Computed values

When a Si dangling bond (backed by two O and one Si) with added CH3 near the interface of SiO2 on Si(001) (model 2) (0.9 Å into the amorphous SiO2 from interface 1) is calculated with DFT (r2SCAN) (remark: one site in one model; its depth differs with its charge; this method missed its lab check), the bond length C-H (q = 0) is 1.094 angstrom, the ν̃_harm(C-H), charge state 0 is 3060 cm-1, the anharmonic C–H stretching frequency, charge state 0 is 2946 cm-1, the C-D stretch frequency in the harmonic approximation, charge state 0 is 2247 cm-1 and the anharmonic C-deuterium stretching vibrational frequency in the 0 charge state is 2185 cm-1.